Calculated properties

crystal  symmetry  method  remark  computed band gap E<sub>g</sub> [eV]  experiment
NaY15In15AsO48  P1  hybrid DFT (HSE06)  -  4.09  -
VSb<sub>4</sub>S<sub>8</sub>  I-4m2  DFT (r2SCAN)  -  0.00  -
ZrHf<sub>24</sub>Si<sub>7</sub>O<sub>64</sub>  P-42m  hybrid DFT (HSE06)  -  6.27  -
Fe<sub>2</sub>YO<sub>5</sub>  P2<sub>1</sub>/c  r2SCAN+U  -  0.60  -
WMg<sub>3</sub>N<sub>4</sub>  Pmn2<sub>1</sub>  hybrid DFT (HSE06)  -  4.44  -
NdThB2CN3  R32  TASK  4f levels left out  1.51  -
NaNbO3  Pnma  hybrid DFT (HSE06)  -  3.44  NaNbO3 (Pbcm): band gap = 3.48 eV
GeSe<sub>2</sub>  Fdd2  evGW0  -  3.13  GeSe2 (amorphous): optical gap = 2.25 eV
TiLuLaO<sub>5</sub>  P2<sub>1</sub>/c  hybrid DFT (HSE06)  -  5.44  -
AlCuPI  R3m  HSE06+D3  -  2.58  -
W<sub>3</sub>Te<sub>2</sub>Se<sub>4</sub>  P3m1  G0W0 with spin-orbit coupling  -  0.59  -
Pd<sub>2</sub>NiTe<sub>3</sub>Se<sub>3</sub>  P31m  r2SCAN+rVV10  -  0.00  -
CdLaCsTe<sub>3</sub>  Cmcm  DFT (r2SCAN)  -  2.16  -
HfHgO<sub>3</sub>  P-1  hybrid DFT (HSE06)  -  3.99  -
ZrF<sub>2</sub>  P6<sub>3</sub>/mmc  hybrid DFT (HSE06)  -  2.41  -
AlGa<sub>5</sub>O<sub>9</sub>  P-3  hybrid DFT (HSE06)  -  5.10  -